First-principles data

We ran PBEsol ΔSCF on r2SCAN+rVV10 geometries on a Cl atom (in Cl5W; bonded to W; Cl-W 2.34 Å) of reacted WCl6 (split into Cl5W (on Hf and O) and Cl (on Hf)) on clean m-HfO₂(1̄11) (adsorption density 0.76 nm⁻²) (remark: not checked against measurements; other products may be lower; less sure, as electrons probably drifted into a level that the hole pulls down) and found that its Cl 2p3/2 XPS chemical shift referenced to the Cl atom bonded to W in the free WCl₆ molecule is -1.93 eV.
When the reaction Al(CH3)* → Al* + CH3* on Al/Ir-terminated IrAl(110) precovered with 9.8 Al per nm² (1.02 nm² cell) is calculated with RPBE//rev-vdW-DF2 (remark: this method puts whole depositions too far uphill; an adsorbed state may be short-lived; the search may have missed a lower arrangement of the layer), the reaction energy at infinite separation of the adsorbed species is -0.28 eV.
We ran HSE on F in an interstitial position paired with substitutional vanadium on the Si site in 4H-CSi (4H polytype, charge -1, spin 1/2, on the hexagonal site of Si, about Cs symmetry, nucleus: C with 3 Si at 1.83 to 1.90 Å and 1 V at 2.03 Å, 2.03 Å from the atom with the most spin, mean of 3 alike) (remark: a mean over unlike nuclei or directions) and found that its principal ¹³C hyperfine coupling constant of smallest magnitude is -17.1 MHz, its intermediate-magnitude principal value of the ¹³C hyperfine tensor is -19.2 MHz, its A(¹³C) principal value (largest in magnitude) is -23.4 MHz and its core-polarization contribution to the ¹³C isotropic hyperfine coupling constant is 4.89 MHz.
We ran r²SCAN on Mg in an interstitial position (Mgᵢ) in NZr (Fm3̄m, No. 225) (remark: not checked against measurements) and found that its dissolution energy of Mg, referenced to bulk Mg is 8.52 eV.
We ran r²SCAN on an O atom (bonded to 1 Ga and 2 Zn; 3.89 Å from the defect) at an O vacancy (charge 0; the missing O was bonded to 1 In, 1 Ga and 1 Zn; nearest metals In at 2.3 Å, Zn at 2.3 Å, Ga at 2.6 Å, Ga at 2.6 Å and Zn at 3.2 Å) in amorphous In-Ga-Zn oxide (In:Ga:Zn = 1:4:1) (remark: such values missed their lab check; a learned potential made the glass; it may ionize in a larger cell; includes a lasting rearrangement of the glass) and found that its ¹⁷O C_Q is -4.40 MHz and its EFG asymmetry parameter η is 0.60.
When the reaction AlCl3* → AlCl2* + Cl* on Al-terminated γ-TiAl(110) precovered with 8.8 Cl per nm² (supercell area of 1.37 nm²) is calculated with harmonic transition-state theory on optB88-vdW//rev-vdW-DF2 (remark: the same calculation in rev-vdW-DF2 missed its lab check on clean surfaces' barriers; the surface itself rearranges; the layer rearranges into a higher form than its reference, and a lower one may exist; an adsorbed state may be short-lived; the layer has a lower arrangement that the search missed; the search may have missed a lower arrangement of the layer; may include a further rebuilding of the surface; the layer is metastable; only an estimate, as no saddle converged; may be too fast, as any rise to the separated fragments isn't counted), the decadic logarithm of the forward rate coefficient in s⁻¹ at 200 °C is -0.1, the decadic logarithm of the forward rate coefficient in s⁻¹ at 300 °C is 2.1 and the decadic logarithm of the forward rate coefficient in s⁻¹ at 400 °C is 3.7.
When Si-H bond cleavage in SiH(GeH₃)(OH)-H (SiGe cluster model) by aqueous HF (3 extra explicit H2O, [etchant] = 1 M, associative pathway) is calculated with ωB97M-V/SMD//B3LYP-D4 (remark: this method missed its lab check), the maximum Gibbs energy rise from the reactants or any minimum to a later transition state at 25 °C is 68.1 kJ mol⁻¹, the decadic logarithm of the Eyring–Polanyi rate per bond in s⁻¹ at 25 °C with etchant at 1 mol dm⁻³ is 0.9 and the log k2 (Eyring, per bond, k2 in M⁻¹ s⁻¹, 25 °C, infinite dilution) is 0.9.
When an N atom (in C6H18N3Ta; bonded to 2 C and Ta; one of 3 alike) of the adsorbed product of the step O-H* + O-Ta(NMe2)4* → (O)2Ta(NMe2)3* + HNMe2 (earlier: Ta(NMe2)5 binds at O-H and loses NMe2 as HNMe2) on amorphous SiO₂ surface at a coverage of 4.1 OH per nm² (adsorption density 0.69 nm⁻²) is calculated with r2SCAN ΔSCF on r2SCAN+rVV10 geometries (remark: its lab check passed, but had no case like this; one small patch, and a learned potential made the glass; the surface is metastable, as it has a lower form; the product may have lower forms), the binding energy Eb of the nitrogen 1s level with respect to the vacuum level of the surface without adsorbates (calibrated to one measured line) is 403.73 eV.
When gaseous NbF5(thf) (name: pentafluoro(tetrahydrofuran)niobium) is calculated with PBE0-D3(BJ)//ωB97X-D3(BJ) (remark: not checked against measurements), the vertical IP is 10.97 eV, the adiabatic ionization potential (cation consists of loosely bound fragments) is 9.81 eV, the EA_vert is 0.51 eV, the adiabatic electron affinity is 1.23 eV and the first VDE of the corresponding monoanion is 2.07 eV.
We ran r²SCAN on an extra F atom in amorphous Al60Ti40 (in one cell, at the highest saddle of the easiest endless path, with nearby atoms Al 1.84, Ti 2.12, Al 2.20 Å away) (remark: a learned potential made the glass) and found that its estimated partial volume per F atom is 12.1 Å3, its difference in total cell moment, with added F minus host alone is -0.23 Bohr magnetons and its displacement of the most displaced host atom (Al) is 0.74 Å.
When the gas-phase ion-pair formation e⁻ + VPhCl3 → VPhCl2⁺ (rearranged) + Cl⁻ + e⁻ is calculated with ωB97M-V//ωB97X-D3(BJ) (remark: not checked against measurements), the minimum energy thermochemically required for the reaction at 0 K is 7.74 eV.
When HCOOH* on p-cymene-precovered Ru(0001) (0.6 cymene/nm²) (1.59 nm² cell, cymene: p-cymene) is calculated with r2SCAN+rVV10//rev-vdW-DF2 (remark: the same calculation in rev-vdW-DF2 missed its lab check on clean surfaces; the clean surface's cell may differ in width), the adsorption energy relative to that on the clean surface (positive = destabilized) is 0.05 eV.